Simulation summary

At the DFT-LDA level, Pb substituting for Zn in zinc-blende ZnS [F-43m] (1 in 16) shows a calculated largest gap near EF of 1.484 eV and a calculated occupied-unoccupied gap of 1.484 eV. Measurements on undoped ZnS (β, F-43m) find a band gap of 3.6 eV (0 K).